| Crystal | Space group | System | Method | Remark | Mean electron effective mass [electron masses] | measured |
|---|---|---|---|---|---|---|
| CdZn3S4 | P3m1 | +2.25% shear strain between [0001] and [11-20] | PBE | - | 0.16 | - |
| Al3 N8 Sc5 | R-3m, #166 | at p = 4 GPa | LDA | doubtful: the gap is so narrow that the bands may be inverted | 0.31 | - |
| RbCl | Fm-3m | on the lattice of KCl | r²SCAN | - | 0.40 | unstrained RbCl (Fm-3m): electron mass 1.038 m_e (polaron mass, cyclotron resonance) |
| In1 N2 Sc1 | Pmmn, #59 | - | PBE | - | 0.27 | - |
| Cd2 S1 Se1 | P-4m2, #115 | - | AM05 | - | 0.10 | - |
| Cs2 F2 Ga1 H4 Li1 | C2/m, #12 | -1% uniaxial deformation along [001] | LDA | - | 0.54 | - |
| B2 N1 P1 | P3m1, #156 | - | RPBE | - | 0.43 | - |
| In1 O3 Sc1 | R32, #155 | - | PBE | - | 0.36 | - |
| Ag1 F4 Li1 | P21/c, #14 | +1.5% uniaxial deformation along [100] | PBEsol | doubtful | 3.40 | - |
| cubic BaZrO3 | Pm-3m, #221 | - | PBEsol | - | 0.48 | - |
| Al1 In1 N2 | Cm, #8 | - | PBE+D3 | - | 0.18 | - |
| Pt1 S4 Sn1 | P-3m1, #164 | - | r2SCAN+rVV10 | - | 0.45 | - |
| As2 Li1 Na1 Se4 | Cm, #8 | uniaxial strain ∥ [010]: +2%, transverse dimensions constant | LDA | doubtful | 0.12 | - |
| Mg1 O5 Ti1 Zr1 | Amm2, #38 | - | LDA | doubtful | 2.83 | - |
| Mg4AsBr5 | P-62m | - | PBEsol | - | 0.24 | - |
| Hf1 O6 Pb2 Sn1 | P4/mmm, #123 | - | r²SCAN | - | 0.30 | - |
| KLaTi2O6 | Amm2 | - | PBE | - | 0.98 | - |
| Cd1 Ga4 Mg1 O8 | F-43m, #216 | +1% uniaxial deformation along [110] | PBEsol | - | 0.24 | - |
| Cr1 Na1 Se2 | R-3m, #166 | - | PBE | - | 0.39 | - |
| cubic CaHfO3 | - | at p = 2 GPa | WC | - | 0.49 | - |
| In1 O6 Sc3 | Cm, #8 | - | PBEsol | - | 0.56 | - |
| O8 Si3 Sn1 | C2/m, #12 | +1% isotropic strain within the (100) plane | PBE | - | 0.34 | - |
| Sr2ZrSnO6 | P4/m | +2% biaxial strain in the (001) plane, other dimensions held | PBE | - | 0.41 | - |
| Mg2PCl | P3m1 | - | PBE | - | 0.26 | - |